Computed values

Within r²SCAN, Sr3Rh2Ge7 (space group Cmmm) is found to have a zz component of the Rh electric-field-gradient tensor in its principal axis system of -3.15 ×10²¹ V/m² and a (Vxx − Vyy)/Vzz at the Rh site of 0.31.
KNa3Au2As2 (space group Pm) was studied in r²SCAN, where its zz component of the K electric-field-gradient tensor in its principal axis system equals -1.15 ×10²¹ V/m², its (Vxx − Vyy)/Vzz at the K site equals 0.68, its unsigned quadrupole coupling constant (QCC) of K equals 1.67 MHz and its highest ν_NQR(K) equals 0.898 MHz.
Within r²SCAN, FeZn13 (space group C2/m) is found to have a zz component of the Fe electric-field-gradient tensor in its principal axis system of -1.69 ×10²¹ V/m² and a (Vxx − Vyy)/Vzz at the Fe site of 0.47.
Within r²SCAN, Li4SbS4 (space group Cmcm) is found to have a zz component of the Sb electric-field-gradient tensor in its principal axis system of 3.72 ×10²¹ V/m², a (Vxx − Vyy)/Vzz at the Sb site of 0.63, an unsigned quadrupole coupling constant (QCC) of Sb of 48.9 MHz and a highest ν_NQR(Sb) of 13.8 MHz.
RbCdSbBr6 (space group P312) was studied in r2SCAN+rVV10, where its zz component of the Sb electric-field-gradient tensor in its principal axis system equals -0.30 ×10²¹ V/m², its (Vxx − Vyy)/Vzz at the Sb site equals 0.00, its unsigned quadrupole coupling constant (QCC) of Sb equals 3.93 MHz, its highest ν_NQR(Sb) equals 1.18 MHz, its zz component of the Br electric-field-gradient tensor in its principal axis system equals -20.0 ×10²¹ V/m² and its (Vxx − Vyy)/Vzz at the Br site equals 0.85.
Within r2SCAN+rVV10, C12H15BrN2O2 (space group P2_1/m) is found to have a zz component of the Br electric-field-gradient tensor in its principal axis system of 84.6 ×10²¹ V/m², a (Vxx − Vyy)/Vzz at the Br site of 0.11, an unsigned quadrupole coupling constant (QCC) of Br of 632 MHz and a highest ν_NQR(Br) of 316 MHz.
Within r²SCAN, V5Zn2C3 (space group R-3m) is found to have a zz component of the Zn electric-field-gradient tensor in its principal axis system of -6.13 ×10²¹ V/m², a (Vxx − Vyy)/Vzz at the Zn site of 0.00, an unsigned quadrupole coupling constant (QCC) of Zn of 18.1 MHz and a highest ν_NQR(Zn) of 5.43 MHz.
Within r²SCAN, SrCaMg (space group P4/nmm) is found to have a zz component of the Sr electric-field-gradient tensor in its principal axis system of 0.92 ×10²¹ V/m², a (Vxx − Vyy)/Vzz at the Sr site of 0.00, an unsigned quadrupole coupling constant (QCC) of Sr of 6.79 MHz, a highest ν_NQR(Sr) of 1.13 MHz, a zz component of the Ca electric-field-gradient tensor in its principal axis system of -0.06 ×10²¹ V/m² and a (Vxx − Vyy)/Vzz at the Ca site of 0.00.